Calculated properties

| formula | symmetry | case | theory | remark | result |
|---|---|---|---|---|---|
| hexagonal LiBa2CuP2 | No. 187 | (11-20)-oriented surface, thickness t = 6.4 Å | r²SCAN+D3(BJ) | - | EA 2.31 eV |
| monoclinic Mg2ZrO4 | No. 12 | neutral Zr vacancy defect (Vac_Zr), 42-atom supercell, elemental reference states | LAK | doubtful: it includes the strain energy of another functional's geometry | defect formation energy 17.18 eV |
| Ga3AlBAs5 | Imm2 | (100) surface, 3.8 Å film | HSE | - | E_vac − E_VBM 5.53 eV |
| rhombohedral NbCo2Ni | No. 166 | - | SevenNet-l3i5 (machine-learned potential) | - | elastic stiffness coefficient c44 48.62 GPa; Poisson's ratio (Hill) 0.381; polycrystalline longitudinal elastic wave velocity v_l 5.512 km s⁻¹; shear sound speed (polycrystalline) 2.421 km s⁻¹; Debye temperature Θ_D from the average sound velocity 354.3 K |
| beta-InSe | - | W replacing Se (W_Se), 1 of 16 replaced | BEEF-vdW | - | total spin moment per cell 1.995 μ_B; highest spin moment of any atom 1.363 μ_B |
| rhombohedral Pb3Sn2Se2Te3 | No. 160 | (11-20)-oriented surface, thickness t = 4.4 Å | PET-OMat-S (machine-learned potential) | - | surface energy γ 0.15 J m⁻² |
| Sn4SiGe3 | Pm | neutral Ge vacancy (next to 1 Si and 3 Sn), 32-atom cell, from the pure elements | AM05 | doubtful: it includes the strain energy of another functional's geometry | defect formation energy 0.60 eV |
| ZrIrSi | - | (100)-oriented film, ~13 Å thick, outermost Si replaced by Ge | GGA-PBEsol | - | work function φ 4.69 eV |